Simulation summary

## NiSnSb (Pmn21), (010) surface, 10.9 Å film
mBEEF results
remark: doubtful: it includes the strain energy of another functional's geometry
E_surf: 1.2 J m-2